When CrFe5Al2 (I4/mmm) (+2.4% uniaxial strain along [001]) is calculated with DFT-LDA, the magnetization M is 0.41 Bohr magnetons per atom.
We ran DFT (r2SCAN) on CuRhF6 (P-31c) and found that its magnetization M is 0.25 Bohr magnetons per atom.
We ran TM on NbRuCo4 (F-43m) and found that its magnetization M is 1.07 Bohr magnetons per atom.
When RuCo2Ni (Cm) is calculated with DFT-LDA, the magnetization M is 0.57 Bohr magnetons per atom.
We ran DFT (PBEsol) on Mg3HfTi2Ag6 (Cmmm) (+1% uniaxial strain along [100]) and found that its magnetization M is 0.19 Bohr magnetons per atom.
When Cs4IrS4 (C2/m) is calculated with DFT (PBEsol) (remark: not the ground state), the magnetization M is 0.33 Bohr magnetons per atom.
We ran mTASK on Cs2KVBr6 (Fm-3m) (antiferromagnetic order between adjacent (001) planes) and found that its magnetization M is 0.00 Bohr magnetons per atom.
We ran PBEsol+SOC on Ni8Si (I4/mmm) and found that its magnetization M is 0.27 Bohr magnetons per atom.
When LaNiNb2O7Cl (P4/mmm) is calculated with PBEsol+SOC, the magnetization M is 0.11 Bohr magnetons per atom.
We ran BLYP+SOC on IrMn (P4/mmm) and found that its magnetization M is 0.00 Bohr magnetons per atom.
When Sr2CuN2O8 (C2/m) is calculated with DFT-LDA, the magnetization M is 0.00 Bohr magnetons per atom.
We ran DFT (r2SCAN) on Pt4Fe4Ga (I4/mmm) and found that its magnetization M is 1.44 Bohr magnetons per atom.
When Sc3HfCo4 (Pmmm) (FM) is calculated with DFT (r2SCAN), the magnetization M is 0.20 Bohr magnetons per atom.
We ran WC on Bi2MnAlO6 (P4/mmm) and found that its magnetization M is 0.36 Bohr magnetons per atom.
We ran DFT (r2SCAN) on Ni2Cu7 (Immm) (cell parameters taken from Ag2Cu7) and found that its magnetization M is 0.14 Bohr magnetons per atom.
When Mo2Co5Rh (Amm2) ((010) plane strained biaxially by +2%) is calculated with DFT (r2SCAN), the magnetization M is 0.48 Bohr magnetons per atom.
We ran DFT (PBEsol) on bismuth nickelate (R3m) (cell parameters taken from BiFeO3) and found that its magnetization M is 0.06 Bohr magnetons per atom.
We ran DFT (r2SCAN) on Ru2Pt3Ag3 (Pmm2) and found that its magnetization M is 0.67 Bohr magnetons per atom.
We ran v2-sregTM on FePtNi2 (P4/mmm) and found that its magnetization M is 1.24 Bohr magnetons per atom.
We ran PBEsol+SOC on ScInGaCrO6 (R3) and found that its magnetization M is 0.30 Bohr magnetons per atom.
We ran MS0 on Bi2FeAlO6 (P4/mmm) and found that its magnetization M is 0.10 Bohr magnetons per atom.
We ran DFT-LDA on NiTa2Cl12 (P-1) (ε_[100] = -3.6%, uniaxial) and found that its magnetization M is 0.13 Bohr magnetons per atom.
We ran HISS on fcc cobalt (uniaxially strained by -3% along [001], zero transverse strain) and found that its magnetization M is 1.76 Bohr magnetons per atom. Experiment gives unstrained Co (close-packed cubic, Fm-3m) a saturation moment per atom of 1.7 μB.
When C20H16Br4FeS8Se8 (P-1) is calculated with r2SCAN+D3(BJ), the magnetization M is 0.08 Bohr magnetons per atom.
We ran DFT (PBEsol) on Rh2Co3 (Fmmm) (pressurized to 2.5 GPa) and found that its magnetization M is 1.18 Bohr magnetons per atom.
When WMo2VSe8 (P3m1) is calculated with HSE06+D3(BJ), the magnetization M is 0.08 Bohr magnetons per atom.
When Ti4FeCo3 (I4/mmm) (42% unlike-species pairs, I4/mmm ordering) is calculated with BEEF-vdW, the magnetization M is 0.32 Bohr magnetons per atom.
We ran mBEEF on Fe3Co2Ni7 (C2) (+2% biaxial strain in the (001) plane) and found that its magnetization M is 1.45 Bohr magnetons per atom.
We ran hybrid DFT (HSE06) on SrMn2Te3 (P-3m1) (remark: not the ground state) and found that its magnetization M is 1.67 Bohr magnetons per atom.
We ran DFT-LDA on Fe2Ir2Co2GaSi (P-4m2) and found that its magnetization M is 0.96 Bohr magnetons per atom.
When Mn6SiGeC2 (I-42m) is calculated with hybrid DFT (HSE06) (remark: doubtful: it relaxed to a cell whose proportions differ from the given one's by over 8%), the magnetization M is 2.37 Bohr magnetons per atom.
When Fe9Al2In (P-3m1) is calculated with LDA (VWN), the magnetization M is 1.69 Bohr magnetons per atom.